Computed values

corundum-type In$_2$O$_3$(0001) surface in R-3c, 9.8-Å-thick slab
functional: PBE0@PBE
electron affinity χ: 4.58 eV
experiment: In2O3 (Ia-3): electron affinity 4.5 eV

NaLiPtH4 in I-4m2
functional: DFT (PBE)
formation energy: -0.37 eV atom⁻¹

ordered Cd$_{0.5}$Zn$_{0.5}$O(11-20) surface in P3m1, 5.2-Å-thick slab
functional: DFT (PBE)
γ$_{surf}$: 0.68 J/m^2

IrInBi(1 1 0) surface in F-43m, 4.6-Å-thick slab
functional: DFT (PBEsol)
work function φ: 4.24 eV

MnCoF4 in Cmmm, (100) surface, 10.1 Å film
functional: r2SCAN meta-GGA
remark: not the ground state; doubtful: the run may have ended in a false, metastable or unconverged electronic or spin state
magnetic moment: 1.32 Bohr magnetons per atom

H4NBr in P-43m, (110) surface, 8.4 Å film
functional: PBE0@PBE
ionisation energy: 6.78 eV

h-MgO(0001) surface, 10.6-Å-thick slab
functional: HSE06 hybrid DFT
electron affinity χ: 1.88 eV
experiment: MgO (Fm-3m): electron affinity 1 eV

Ti$_4$CN in I-4m2, substitutional O impurity at the N site, on 1 of 5 sublattice sites
functional: TPSS
density of states within about 0.4 eV of the Fermi energy: 0.578 states/eV per atom

RuFeCl6 in R3, sheet, 2 layers
functional: DFT-LDA
remark: doubtful
work function φ: 6.40 eV

Ti2CSi in Imm2, (100) surface, 7.3 Å film
functional: DFT (PBEsol)
work function φ: 4.14 eV

Al2Cu in C2/m, (001) surface, 18.0 Å film
functional: r²SCAN+rVV10
work function φ: 4.24 eV

CaRuN$_2$ in R3m
functional: r2SCAN meta-GGA
density of states within about 0.4 eV of the Fermi energy: 0.462 states/eV per atom

ordered Cd$_{0.5}$Hg$_{0.5}$Se$_{0.5}$Te$_{0.5}$ in P3m1
functional: HSEsol
computed E$_g$: 0.00 eV

TiWTe$_8$ in P422
functional: DFT (PBEsol)
bulk modulus B: 41 GPa

YbC$_6$ in P6$_3$/mmc
functional: RPBE
density of states within about 0.4 eV of the Fermi energy: 0.208 states/eV per atom

Bi$_2$Te$_2$S in R-3m, sheet, thickness of 3 layers
functional: PBEsol+D3(BJ)
electron affinity χ: 4.67 eV